Calculated properties

r2SCAN meta-GGA gives La2Pd2Zn [C2/m] a volume per atom of 22.9 A^3/atom.